DFT results

| compound | case | theory | remark | result |
|---|---|---|---|---|
| InGaZnO4 in the amorphous state | Zn atom (bonded to 4 O; 3.82 Å from the defect) at an O vacancy (charge +2; the missing O was bonded to 1 In, 1 Ga and 1 Zn; nearest metals Zn at 2.0 Å, Ga at 2.3 Å, In at 2.5 Å, Ga at 3.1 Å and Ga at 3.3 Å) | HSE06 on r2SCAN geometries | such values missed their lab check; a learned potential made the glass | quadrupole coupling C_Q of ⁶⁷Zn -10.5 MHz |
| a-Ga-Zn-O (cation ratio Ga:Zn = 1:5) | Zn atom (bonded to 4 O; 3.17 Å from the defect) at interstitial H (charge +1; as a hydroxyl; nearest metals Zn at 2.3 Å, Zn at 2.4 Å, Zn at 2.5 Å, Zn at 2.7 Å and Zn at 3.0 Å) | r2SCAN | such values missed their lab check; a learned potential made the glass; the sign means little, as η is near 1 | quadrupole coupling C_Q of ⁶⁷Zn 22.9 MHz; field-gradient asymmetry η 0.96 |
| amorphous In-Zn oxide (In:Zn = 1:1) | Zn atom (bonded to 4 O; 3.53 Å from the defect) at interstitial H (charge -1; as H on metal; nearest metals Zn at 1.7 Å, In at 1.9 Å, Zn at 2.5 Å, Zn at 3.2 Å and In at 3.3 Å) | r2SCAN | such values missed their lab check; a learned potential made the glass; usually not the lowest form at this charge | quadrupole coupling C_Q of ⁶⁷Zn -22.4 MHz; field-gradient asymmetry η 0.47 |
| a-In-Zn-O (cation ratio In:Zn = 1:2) | Zn atom (bonded to 4 O; 3.87 Å from the defect) at an O vacancy (charge +2; the missing O was bonded to 3 In and 2 Zn; nearest metals Zn at 2.2 Å, In at 2.4 Å, In at 2.4 Å, Zn at 2.4 Å and In at 2.6 Å) | LAK on r2SCAN geometries | such values missed their lab check; a learned potential made the glass | quadrupole coupling C_Q of ⁶⁷Zn 31.9 MHz |
| amorphous multicomponent oxide with In, Ga and Zn cations in a mole ratio of 2:1:3 | Zn atom (neighbours O at 1.92, 2.09 and 2.13 Å; H at 1.54 Å; nearest metal Zn at 3.04 Å; 1.54 Å from the defect) at an O vacancy holding one H (charge -1; as H on metal; the missing O was bonded to 1 In, 2 Ga and 1 Zn; nearest metals Ga at 1.3 Å, In at 1.7 Å, Zn at 2.7 Å, Ga at 3.1 Å and Zn at 3.3 Å) | LAK on r2SCAN geometries | such values missed their lab check; a learned potential made the glass; metals trap two of the electrons, and in HSE06 such forms are almost never as stable as charge +1 | quadrupole coupling C_Q of ⁶⁷Zn -38.5 MHz; field-gradient asymmetry η 0.32 |
| amorphous multicomponent oxide with In, Ga and Zn cations in a mole ratio of 1:3:6 | Zn atom (neighbours O at 1.94, 1.97 and 2.04 Å; H at 1.69 Å; nearest metal Zn at 2.92 Å; 1.69 Å from the defect) at interstitial H (charge -1; as H on metal; nearest metals Zn at 1.7 Å, Zn at 1.7 Å, Ga at 2.6 Å, Zn at 2.7 Å and Ga at 3.0 Å) | LAK on r2SCAN geometries | such values missed their lab check; a learned potential made the glass; usually not the lowest form at this charge | quadrupole coupling C_Q of ⁶⁷Zn -18.1 MHz; field-gradient asymmetry η 0.41 |
| amorphous In-Ga-Zn oxide (In:Ga:Zn = 1:1:4) | Zn atom (bonded to 4 O at 1.92 to 1.97 Å), defect-free, quenched sample 2 | r2SCAN | such values missed their lab check; a learned potential made the glass | quadrupole coupling C_Q of ⁶⁷Zn -14.6 MHz; field-gradient asymmetry η 0.63 |